Calculated properties

Q: What does r²SCAN give for calcite-type aluminum orthoborate (space group R3̄c, rhombohedral)?
A: The magnetic moment is 0.0 μB/atom.

Q: What does PBE give for tetragonal LaMnSbO (space group P4/nmm, tetragonal)?
A: The magnetic moment is 0.0 μB/atom.

Task: estimate the r²SCAN result for cubic Laves phase ScNi₂.
Answer: magnetic moment 0.0 μB/atom

Q: What does r²SCAN give for tetragonal MnNiZn (space group P4/mmm, tetragonal)?
A: The magnetic moment is 0.0 μB/atom.